{"formula": "cubic ZrMg6O8", "sg": "Fm-3m", "case": "antisite Zr on the Mg sublattice", "xc": "DD-RSH-CAM", "remark": "The perfect crystal gains by a distortion that a defect or a carrier set off in another calculation, so it is probably unstable at 0 K, and these numbers are for the undistorted form", "transition level above valence band (-1/-2) [eV]": 7.80, "transition level below conduction band (-1/-2) [eV]": 0.33}
{"formula": "monoclinic CuBi2SbO6", "sg": "P2_1/c", "case": "N-on-O substitution, site 4e at 0.36 0.05 0.23", "xc": "r2SCAN with HSE06 band edges", "remark": "further charges may be stable", "unpaired electrons (charge 0)": 1, "unpaired electrons (charge -1)": 0.00}
{"formula": "monoclinic SiSeS", "sg": "P2_1/c", "case": "F-on-Se substitution, in the growth that favours it most", "xc": "r2SCAN+rVV10 with HSE06 band edges", "formation energy with Fermi level in mid gap [eV]": 1.74}
{"formula": "hexagonal CuLa3SiS7", "sg": "P6_3", "case": "antisite La on the Cu sublattice", "xc": "r2SCAN with HSE06 band edges", "remark": "further charges may be stable", "unpaired electrons (charge +2)": 0.00, "unpaired electrons (charge +1)": 1}
{"formula": "tetragonal CuCaF4", "sg": "I4/mcm", "case": "(001) slab, outermost layer a half-occupied layer of Cu, subsurface 2 F", "xc": "r2SCAN", "outer atoms move out from slab middle (Cu) [Å]": -0.95}
{"formula": "cubic AlN", "sg": "Fm-3m", "case": "antisite N on the Al sublattice", "xc": "HSE06", "transition level above valence band (+2/+1) [eV]": 0.56, "transition level below conduction band (+2/+1) [eV]": 5.49, "transition level above valence band (+1/0) [eV]": 1.30, "transition level below conduction band (+1/0) [eV]": 4.76, "transition level above valence band (0/-2) [eV]": 1.73, "transition level below conduction band (0/-2) [eV]": 4.33}
{"formula": "CaSiO3-walstromite", "case": "O self-interstitial", "xc": "DD-RSH-CAM", "transition level above valence band (-1/-2) [eV]": 4.99, "transition level below conduction band (-1/-2) [eV]": 3.88}
{"formula": "cubic ordered Hg0.25Cd0.75Te", "sg": "P-43m", "case": "Cd self-interstitial", "xc": "HSE06", "transition level above valence band (+2/+1) [eV]": 1.09, "transition level below conduction band (+2/+1) [eV]": 0.03, "transition level above valence band (+1/0) [eV]": 1.12, "transition level below conduction band (+1/0) [eV]": 0.00}